We ran r²SCAN on the BaAg₃Al₅ (131) surface [Cmcm] and found that its surface energy is 0.93 J/m2. We ran r²SCAN on the (121) surface of TmVO3 [Pnma] and found that its surface energy is 1.51 J/m2. We ran r²SCAN on the (001) surface of Mg2Pt2Ga [Immm] and found that its surface energy is 0.95 J/m2. We ran r2SCAN+rVV10 on the chalcopyrite BeGeAs₂ (102) surface and found that its surface energy is 1.12 J/m2. We ran r²SCAN on the (100) surface of digold trioxide (Au₂O₃) [Fdd2] and found that its surface energy is 1.50 J/m2. We ran r2SCAN+rVV10 on the CeHf₇O₁₆ (001) surface [P1] and found that its surface energy is 1.78 J/m2. When the (021) surface of Mg3Nb2O8 [C2/m] is calculated with r²SCAN, the surface energy is 1.10 J/m2. We ran r²SCAN on the CdTi₃N₂ (10-12) surface [P6₃/mmc] and found that its surface energy is 1.86 J/m2. We ran r²SCAN on the ordered Mg₀.₇₅Cd₀.₂₅O (210) surface [Pm-3m] and found that its surface energy is 1.23 J/m2. When the Nb₇Mo₂ (010) surface [Immm] is calculated with r²SCAN, the surface energy is 2.54 J/m2. We ran r²SCAN on the BiCu₃O₆ (131) surface [Cmmm] (remark: perhaps lowered by a distortion) and found that its surface energy is 0.54 J/m2. When the HfVBr₆ (0001) surface [R3] is calculated with r2SCAN+U, the surface energy is 0.02 J/m2. When the selenospinel CuRh₂Se₄ (110) surface is calculated with r2SCAN+rVV10, the surface energy is 1.03 J/m2. When the β-trilithium vanadate (230) surface is calculated with r²SCAN, the surface energy is 0.56 J/m2. We ran r²SCAN on the MgGe(BO₃)₂ (10-17) surface [R-3] and found that its surface energy is 1.10 J/m2. We ran r²SCAN on the (0001) surface of Fe3Pt [P63/mmc] and found that its surface energy is 1.93 J/m2. When the YScSe₃ (101) surface [Pnma] is calculated with r²SCAN, the surface energy is 0.62 J/m2. We ran r²SCAN on the Sm₂MgSe₄ (310) surface [Fd-3m] and found that its surface energy is 0.61 J/m2. When the Ga₄SnSb₂Se (102) surface [I-42m] is calculated with r2SCAN+rVV10, the surface energy is 0.67 J/m2. We ran PBEsol on the YCuSb₂ (102) surface [P4/nmm] and found that its surface energy is 0.85 J/m2. We ran r²SCAN on the Ga₃BO₆ (011) surface [Pnma] and found that its surface energy is 1.17 J/m2. We ran r²SCAN on the (11-1) surface of PtSi3P2 [P1] (remark: may be polar) and found that its surface energy is 1.38 J/m2. When the (02-21) surface of Y2Fe12Co5 [R-3m] is calculated with r²SCAN, the surface energy is 2.20 J/m2. We ran r²SCAN on the Ag₂HgSnTe₄ (211) surface [I-42m] and found that its surface energy is 0.29 J/m2.